{"compound": "SrTiO3 (strontium titanate)", "space_group": "R-3", "system": "(10-11)-oriented surface, 13.3 Å thick film", "method": "rigid-ion Morse (force field)", "γ_surf [J/m²]": 1.03}
{"compound": "In2SrBa2AsP3", "space_group": "Cm", "method": "hybrid DFT (HSE06)", "formation energy [eV per atom]": -0.92}
{"compound": "strontium tin sulfide SrSnS2", "space_group": "P21/m", "method": "DFT (r2SCAN)", "volume [Å^3/atom]": 26.8}
{"compound": "AlN (aluminum nitride)", "space_group": "R3m", "system": "neutral Al vacancy defect (site 1 of 5), 70-atom simulation cell", "method": "hybrid DFT (HSE06)", "mean outward relaxation of the nearest neighbours around the defect [Å]": 0.192, "maximum host-atom displacement [Å]": 0.202}
{"compound": "yttrium hafnium phosphide Y2HfP3", "space_group": "I4/mmm", "method": "DFT-PBEsol", "mean density of states in a window of roughly ±0.4 eV centred on E_F [states/eV per atom]": 0.265}
{"compound": "La8CoCu2", "space_group": "C2/m", "system": "Ni substituting for Cu, 1 in 6", "method": "DFT (r2SCAN)", "mean density of states in a window of roughly ±0.4 eV centred on E_F [states/eV per atom]": 1.097}
{"compound": "La5GaSe4", "space_group": "I4/m", "system": "(100) surface, 19.2 Å film", "method": "HISS", "computed VBM–CBM gap [eV]": 0.00}
{"compound": "calcium cobalt copper nitride Ca2CoCuN2", "space_group": "Pmmm", "method": "PBEsol+DMFT", "largest long-lived d-shell local moment in the paramagnetic state [Bohr magnetons]": 1.647, "maximum equal-time d-shell moment [Bohr magnetons]": 1.913}
{"compound": "intermetallic Mg4In4Ga", "space_group": "Cm", "method": "DFT (LDA)", "remark": "doubtful: it includes the strain energy of another functional's geometry", "mixing enthalpy with respect to I4/mmm Mg8Ga and I4/mmm In8Ga [meV per atom]": -87.49}
{"compound": "strontium vanadium oxide SrV3O7", "space_group": "Pmmn", "system": "vanadium-site Al (9-fold site), 1 in every 12 substituted", "method": "DFT (r2SCAN)", "energy of substitution [eV]": 0.22}
{"compound": "intermetallic TiFe2In", "space_group": "P4/mmm", "system": "(110)-oriented surface, 4.2 Å thick film", "method": "PBEsol+DMFT", "largest long-lived d-shell local moment in the paramagnetic state [Bohr magnetons]": 1.156, "maximum equal-time d-shell moment [Bohr magnetons]": 2.071, "quasiparticle mass enhancement 1/Z": 2.399}
{"compound": "strontium gold phosphide SrAuP", "space_group": "Pmmm", "system": "P-site Te, doped with 25% tellurium", "method": "MS-PBEl", "mean density of states in a window of roughly ±0.4 eV centred on E_F [states/eV per atom]": 0.291}
{"compound": "β-Al9Mn3Si", "method": "r2SCAN+rVV10", "formation energy [eV per atom]": -0.26}
{"compound": "Ba8Zn4N4SbAs2P", "space_group": "Cm", "method": "AM05", "computed VBM–CBM gap [eV]": 0.69}
{"compound": "CoPSe (cobalt phosphoselenide)", "space_group": "Pbca", "system": "(001)-oriented surface, 11.1 Å thick film", "method": "hybrid DFT (HSE06)", "electron affinity (EA) [eV]": 4.24}
{"compound": "intermetallic Zr4CuGa", "space_group": "P4/mcc", "system": "(101)-oriented surface, 8.1 Å thick film", "method": "r2SCAN+rVV10", "γ_surf [J/m²]": 1.92}
{"compound": "NbAsTe", "space_group": "C2/m", "system": "Nb-site Mo, 1 in every 10 substituted", "method": "DFT (r2SCAN)", "energy of substitution [eV]": 1.46}
{"compound": "Pd5Ag", "space_group": "Cmmm", "method": "DFT (r2SCAN)", "a-axis lattice constant [Å]": 3.952, "b [Å]": 11.87, "lattice parameter c [Å]": 3.905, "density [g/cm³]": 11.60, "mean distance to the closest neighbouring atom [Å]": 2.767, "closest atom–atom distance [Å]": 2.762}
{"compound": "intermetallic MgSc2Co", "space_group": "P4/mmm", "system": "Sc-site Hf, 1 in every 16 substituted", "method": "DFT (r2SCAN)", "remark": "doubtful: the average over energy may be far from the value at the Fermi level itself, and can even change the other way", "mean density of states in a window of roughly ±0.4 eV centred on E_F [states/eV per atom]": 0.462, "electron spin polarization in an energy window around E_F [%]": 32.40}
{"compound": "hafnium cobalt boride HfCo2B2", "space_group": "I4/mmm", "system": "B-site P, 1 in every 10 substituted", "method": "HISS", "mean density of states in a window of roughly ±0.4 eV centred on E_F [states/eV per atom]": 0.199}
{"compound": "double perovskite Ba2NaO6I", "system": "(110)-oriented surface, 8.8 Å thick film", "method": "hybrid DFT (HSE06)", "computed lowest direct bandgap [eV]": 3.915}
{"compound": "Al5GaAs2Sb4", "space_group": "P3m1", "system": "neutral antisite As on the Sb sublattice (site 4 of 4), 48-atom simulation cell", "method": "hybrid DFT (HSE06)", "computed largest energy gap near the Fermi level [eV]": 0.863, "computed energy separation between the highest filled and lowest empty states [eV]": 0.863}
{"compound": "InGaPAs", "space_group": "P2", "system": "neutral P vacancy (site 1 of 2), 24-atom cell", "method": "DFT (LDA)", "remark": "doubtful: the moment doesn't fit the electron count, so bands are partly filled on this k-mesh", "net magnetic moment of the simulation cell (spin only) [Bohr magnetons]": 0.565, "largest local magnetic moment (spin contribution) [Bohr magnetons]": 0.071}
{"compound": "rhombohedral cadmium metastannate", "system": "Sn-site Rh, 1 in every 8 substituted", "method": "DFT (r2SCAN)", "net magnetic moment of the simulation cell (spin only) [Bohr magnetons]": 1}